First-principles data

## ZrFeRhGa (space group #216), +1.5% biaxial strain in (001), no Poisson relaxation
HSE results
E(ε) − E(0): 8.882 meV per atom
mean biaxial stress (tension positive): 6.310 GPa

## TaNi2P2 (space group P-3m1)
mBEEF results
V/N: 13 Å3/atom